Simulation summary

| compound | space group | case | theory | remark | total magnetic moment per atom [μB/atom] |
|---|---|---|---|---|---|
| F3 Ni1 | R-3, No. 148 | - | vdW-DF2 | - | 0.25 |
| Pt1 Sn1 U1 | P-62m, No. 189 | uniaxial strain ε = +1.5% along [1-100] | DFT-LDA | - | 0.88 |
| Au2 Cr1 | I4/mmm, No. 139 | - | r2SCAN meta-GGA | - | 0.00 |
| PbCoF4 | C2/m | - | LAK | - | 0.50 |
| Ca3CrN3 | Cmcm | on the lattice of Ca3TiN3 | r2SCAN meta-GGA | - | 0.14 |
| Mn4HgO5 | I4/m | spins ferromagnetic | HSE06 hybrid DFT | - | 1.98 |
| Cu2 S5 Sr2 U1 | C2/m, No. 12 | uniaxial strain ε = +2% along [001] | DFT (PBEsol) | - | 0.20 |
| Cd1 Mn3 O4 | Pmmm, No. 47 | - | r2SCAN meta-GGA | not the ground state | 1.88 |